transition-state theory on RPBE with r²SCAN+rVV10's prefactor run on a single Zn adatom on Al(100) (remark: the same calculation in r2SCAN+rVV10 missed its lab check on barriers) finished: rate per path of hopping in the easiest direction (25 °C) = 5900 s⁻¹, rate per path of hopping in the easiest direction (100 °C) = 390000 s⁻¹, rate per path of hopping in the easiest direction (250 °C) = 4.7e+07 s⁻¹, rate per path of hopping in the easiest direction (400 °C) = 6.6e+08 s⁻¹
transition-state theory on PBEsol with r²SCAN+rVV10's prefactor run on single adatom of Al on a one-layer-thick MoSe₂ sheet (remark: the same calculation in r2SCAN+rVV10 missed its lab check on barriers; the program warned about an electronic state) finished: rate per path of hopping in the easiest direction (25 °C) = 2.1e+08 s⁻¹, rate per path of hopping in the easiest direction (100 °C) = 1.6e+09 s⁻¹, rate per path of hopping in the easiest direction (250 °C) = 1.8e+10 s⁻¹, rate per path of hopping in the easiest direction (400 °C) = 6.6e+10 s⁻¹
transition-state theory on r²SCAN+rVV10 run on lone Mg ad-atom on Au(111) (remark: this method missed its lab check on barriers; only a scale, as the barrier is under 3 kT) finished: rate per path of hopping in the easiest direction (25 °C) = 3.8e+11 s⁻¹, rate per path of hopping in the easiest direction (100 °C) = 5.7e+11 s⁻¹, rate per path of hopping in the easiest direction (250 °C) = 9.2e+11 s⁻¹, rate per path of hopping in the easiest direction (400 °C) = 1.2e+12 s⁻¹
transition-state theory on PBEsol run on individual tungsten adatom on a two-monolayer pseudomorphic rhodium film on Ru(0001) (remark: not checked against measurements; the added element's arrangement is assumed) finished: rate per path of hopping in the easiest direction (25 °C) = 3500 s⁻¹, rate per path of hopping in the easiest direction (100 °C) = 220000 s⁻¹, rate per path of hopping in the easiest direction (250 °C) = 2.4e+07 s⁻¹, rate per path of hopping in the easiest direction (400 °C) = 3.3e+08 s⁻¹